Simulation summary

1. monoclinic Ni3PtSiGe3 (Pm, no. 6): SevenNet-l3i5 (machine-learned potential) bulk modulus 147 GPa
2. hexagonal Hg2Sr (P6/mmm, no. 191): r²SCAN bulk modulus 37 GPa
3. fluorite-type Sn2Pt: AM05 bulk modulus 107 GPa
4. Hf4ZrO10 (C2/m): SevenNet-l3i5 (machine-learned potential) bulk modulus 248 GPa